Calculated properties

Q: What does DFT (r2SCAN) give for a (112̄0)-oriented surface of NiB₄ (nickel boride) (R3̄m) (10.1 Å film)?
A: The work function is 5.21 eV.

Q: What does DFT-PBEsol give for a (010)-oriented surface of Ca₂AgGaN (calcium silver gallium nitride) (P2₁/m) (5.4 Å film)?
A: The work function is 2.95 eV.

Q: What does hybrid DFT (HSE06) give for a (100) slab of La-Au-Ga-Al compound LaAuGaAl₂ (about 9 Å thick ({100} on the underlying tetragonal axes), with In for the outermost Al)?
A: The work function is 4.07 eV.

Task: estimate the DFT (r2SCAN) result for a (100)-oriented surface of Hf-Pt-Zn compound HfPtZn (Cmcm) (8.6 Å film).
Answer: work function 4.54 eV

Q: What does hybrid DFT (HSE06) give for a (110) slab of Sr-Mg-La-In compound SrMgLaIn (about 14 Å thick)?
A: The work function is 3.19 eV.

Task: estimate the WC result for the (110) surface of TaRuAu (I4mm) (9.3 Å film).
Answer: work function 4.95 eV

Task: estimate the DFT-PBEsol result for a (010)-oriented surface of Mg-La-Co compound MgLa₂Co₂ (Immm) (8.6 Å film).
Answer: work function 3.42 eV

Task: estimate the DFT (r2SCAN) result for a (101̄1) slab of Cr₂Pd₂C (chromium palladium carbide) (about 7 Å thick (on the ordered crystal's own axes), with Mn for the outermost Cr) (remark: doubtful).
Answer: work function 4.27 eV

Q: What does DFT-PBEsol give for a (112̄0)-oriented surface of PtB (platinum boride) (P3̄m1) (7.7 Å film)?
A: The work function is 5.28 eV.

Q: What does vdW-DF3-opt1 give for a (112̄0) slab of Pt-Au compound PtAu₃ (about 7 Å thick ({110} on the underlying cubic axes), with Pd for the outermost Au)?
A: The work function is 5.00 eV.

Task: estimate the DFT (r2SCAN) result for a (110)-oriented surface of Rh-Ni-Al compound Rh₂NiAl₃ (P4/mmm) (8.4 Å film).
Answer: work function 4.85 eV

Q: What does r2SCAN+SOC give for a (100)-oriented surface of Nb₂Hf₂CN₂ (Imm2) (11.0 Å film)?
A: The work function is 3.04 eV.